First-principles data

r2SCAN+rVV10 predicts that ZrHfAl₄C₅ [R3m] has a calculated energy band gap of 0.00 eV.
GGA-PBEsol predicts that In₂Sc₂YN₅ [R3̄m] has an a-axis length of 3.297 Å, a cell length c of 39.34 Å, a density of 6.436 g/cm3, a mean nearest-neighbour distance of 2.299 Å, a shortest Y–neighbor distance in the first coordination shell of 2.345 Å and a maximum first-shell Y–neighbour separation r_max of 2.345 Å.